With r2SCAN+rVV10, we obtain for the reaction CCTBA → Co2(CO)5(C6H10)* + CO (CCTBA = dicobalt hexacarbonyl tert-butylacetylene) on amorphous SiO₂ surface with an OH density of 4.1 nm⁻² (1.45 nm² periodic slab model) (remark: one patch of a glass that a learned potential made; the slab has a lower form) a product-state length of the newly formed Co–O bond of 2.09 Å.